formula & symmetry & case & lab value & method & remark & computed band gap [eV] \\
\hline
NiO & Fm-3m & +1.5% biaxial strain in the (001) plane & unstrained NiO (rock salt, Fm-3m): band gap 3.7 eV & DFT (LDA) & not the ground state & 0.00 \\